When a neutral Ti vacancy (VTi) in TiN (titanium nitride) in I4/mmm (in-plane strain: +3.6% biaxial, plane: (001), cell size: 32 atoms, μ_Ti at the Ti-rich limit) is calculated with rSCAN (remark: doubtful: it includes the strain energy of another functional's geometry), the defect formation enthalpy ΔHf is 3.68 eV. When a neutral Te-on-Se antisite (site 3 of 3) in TaMoSe3Te in P3m1 (24-atom cell, from the pure elements) is calculated with PET-OMat-S (machine-learned potential) (remark: doubtful: it includes the strain energy of another functional's geometry), the defect formation enthalpy ΔHf is 0.56 eV. When a neutral Mn vacancy (VMn) in HgMnO₃ (mercury manganese oxide) in Pm-3m (40-atom cell, μi = μi(pure element)) is calculated with PBE, the defect formation enthalpy ΔHf is 6.96 eV. When a neutral Co interstitial in CoNi3Si8 in Pmmm (24-atom cell, from the pure elements) is calculated with PBE (remark: doubtful: it includes the strain energy of another functional's geometry), the defect formation enthalpy ΔHf is 0.46 eV. When the neutral In self-interstitial (Inᵢ) in ordered In₀.₆Al₀.₄As₀.₆Sb₀.₄ in Cm (30-atom cell, μi = μi(pure element)) is calculated with PBE, the defect formation enthalpy ΔHf is 2.02 eV. When the neutral Al self-interstitial (Alᵢ) in In₄GaAlAs₆ (indium gallium aluminum arsenide) in P1 (24-atom cell, μi = μi(pure element)) is calculated with PBE (remark: doubtful: it includes the strain energy of another functional's geometry), the defect formation enthalpy ΔHf is 2.40 eV. We ran PBE on a neutral N vacancy (next to 4 Hf and 2 Nb) in Hf3NbN4 in Pm-3m (32-atom cell, from the pure elements) and found that its defect formation enthalpy ΔHf is 2.18 eV. When a neutral Zn vacancy (VZn) (site 1 of 2) in ordered Mg₀.₅Cd₀.₂₅Zn₀.₂₅O in P1 (32-atom cell, μi = μi(pure element)) is calculated with PBE, the defect formation enthalpy ΔHf is 5.77 eV. When a neutral Sn vacancy (VSn) (site 5 of 5) in Sn₅Si (tin silicide) in P-3m1 (36-site supercell, μ_Sn at the Sn-rich limit) is calculated with LDA (remark: doubtful: it includes the strain energy of another functional's geometry), the defect formation enthalpy ΔHf is 1.66 eV. We ran r2SCAN on neutral interstitial N (Nᵢ) in Th-Ga compound ThGa in Pnma (32-site supercell, μ_Ga at the Ga-rich limit) and found that its defect formation enthalpy ΔHf is -2.44 eV. We ran PBEsol on neutral In on the As site (InAs) (site 2 of 2) in ordered In₀.₈Al₀.₂P₀.₆As₀.₄ in Cm (30-atom cell, μi = μi(pure element)) and found that its defect formation enthalpy ΔHf is 2.12 eV. We ran AM05 on a neutral N vacancy (next to 3 Al and 3 Y) in YInAlN3 in P3m1 (24-atom cell, from the pure elements) (remark: doubtful: it includes the strain energy of another functional's geometry) and found that its defect formation enthalpy ΔHf is 4.08 eV.